Computed values

When Cd1 O2 Sn1 [P4/nmm] (0.5 GPa) is calculated with rVV10, the harmonic average of the effective mass of holes over crystal directions is 0.863 m_e.
When Bi1 Cl1 Cu1 Sb1 [R3m] (1 GPa) is calculated with PBE (remark: doubtful), the harmonic average of the effective mass of holes over crystal directions is 0.201 m_e.
We ran PBEsol on O6 Pb2 Sn1 Zr1 [Pmm2] and found that its harmonic average of the effective mass of holes over crystal directions is 0.629 m_e.
When Mg1 O4 Sc2 [Fd-3m] is calculated with PBEsol, the harmonic average of the effective mass of holes over crystal directions is 1.137 m_e.
When Al3 As2 Sb1 [I-4m2] (uniaxial strain ε = -0.75% along [001]) is calculated with r2SCAN+D3(BJ), the harmonic average of the effective mass of holes over crystal directions is 0.243 m_e.
When Ag1 Au6 Rb1 S4 [Cm] (+2% strain along [010], no Poisson relaxation) is calculated with PBE, the harmonic average of the effective mass of holes over crystal directions is 1.895 m_e, the energy difference ΔE with respect to the unstrained lattice is 4.806 meV atom⁻¹ and the longitudinal stress in uniaxial tension (+) or compression (−) is 2.787 GPa.
We ran PBE on Al2 As1 Sb1 [P-4m2] and found that its harmonic average of the effective mass of holes over crystal directions is 0.175 m_e, its G_Hill is 33.38 GPa, its isotropic Young's modulus in the Voigt–Reuss–Hill (VRH) scheme is 83.77 GPa, its elastic stiffness c11 is 107.5 GPa and its elastic stiffness c12 is 21.97 GPa.
We ran MS2 on a 2D form of O2 Pb1 Sn1 (+0.5% in-plane uniaxial strain perpendicular to the shortest lattice vector) and found that its harmonic average of the effective mass of holes over crystal directions is 3.889 m_e.
When In1 Li1 Se2 [P3m1] is calculated with r²SCAN, the harmonic average of the effective mass of holes over crystal directions is 0.651 m_e.
We ran PBEsol on Al2 Ga1 In1 O6 [R32] (ordered, space group R32, 100% unlike pairs) (remark: doubtful) and found that its harmonic average of the effective mass of holes over crystal directions is 2.598 m_e.
We ran PBEsol on Ge1 O8 Si3 [C2] (+1.6% strain along [010], no Poisson relaxation) and found that its harmonic average of the effective mass of holes over crystal directions is 2.416 m_e, its energy difference ΔE with respect to the unstrained lattice is 0.485 meV atom⁻¹ and its longitudinal stress in uniaxial tension (+) or compression (−) is 0.741 GPa.
We ran PBEsol on N11 Si6 Y3 [P4bm] (+3% (001) biaxial strain) and found that its harmonic average of the effective mass of holes over crystal directions is 1.986 m_e, its energy difference ΔE with respect to the unstrained lattice is 23.14 meV atom⁻¹ and its half-trace of the in-plane stress tensor (compression negative) is 10.15 GPa.
We ran PBEsol on Ge5 Si4 Sn1 [I-4m2] (uniaxial strain ε = +2% along [001]) (remark: doubtful: the gap is so narrow that the bands may be inverted) and found that its harmonic average of the effective mass of holes over crystal directions is 0.103 m_e.
We ran PBE+D3(BJ) on Ga3 In1 Se4 [P3m1] (-1% (0001) biaxial strain) and found that its harmonic average of the effective mass of holes over crystal directions is 0.213 m_e, its energy difference ΔE with respect to the unstrained lattice is 1.750 meV atom⁻¹ and its half-trace of the in-plane stress tensor (compression negative) is -1.047 GPa.
We ran PBEsol on Na2VNbO6 [Fm-3m] (remark: doubtful) and found that its harmonic average of the effective mass of holes over crystal directions is 1.567 m_e.
When Ba2AlNbO6 [P4/mmm] is calculated with PBEsol (remark: doubtful), the harmonic average of the effective mass of holes over crystal directions is 1.375 m_e.
When Ba1 Ca1 Hf1 O6 Zr1 [I-4] (+0.5% (100) biaxial strain) is calculated with r²SCAN (remark: doubtful), the harmonic average of the effective mass of holes over crystal directions is 1.370 m_e.
We ran rev-vdW-DF2 on Mo1 Se8 W3 [Imm2] and found that its harmonic average of the effective mass of holes over crystal directions is 0.899 m_e.
When GeSi2 [C2/m] (+3% uniaxial strain along [100]) is calculated with PBE (remark: doubtful: the gap is so narrow that the bands may be inverted), the harmonic average of the effective mass of holes over crystal directions is 0.166 m_e.
We ran PBEsol+D3(BJ) on Na3OCl [Pm-3m] (+1% biaxial strain in the (111) plane) and found that its harmonic average of the effective mass of holes over crystal directions is 1.643 m_e, its energy difference ΔE with respect to the unstrained lattice is 0.754 meV atom⁻¹ and its half-trace of the in-plane stress tensor (compression negative) is 0.728 GPa.
We ran r2SCAN+D3(BJ) on K2CdF2Br2 [P4/mmm] (on the lattice of K2CdF2I2) and found that its harmonic average of the effective mass of holes over crystal directions is 1.354 m_e.
When Sn2GeSi3N8 [Pm] is calculated with r²SCAN (remark: doubtful), the harmonic average of the effective mass of holes over crystal directions is 1.570 m_e.
We ran rSCAN on GaAl2P3 [I-4m2] (+1% biaxial strain in the (100) plane) and found that its harmonic average of the effective mass of holes over crystal directions is 0.327 m_e, its energy difference ΔE with respect to the unstrained lattice is 2.336 meV atom⁻¹ and its half-trace of the in-plane stress tensor (compression negative) is 1.896 GPa.
We ran LAK on wurtzite AlP and found that its harmonic average of the effective mass of holes over crystal directions is 0.477 m_e.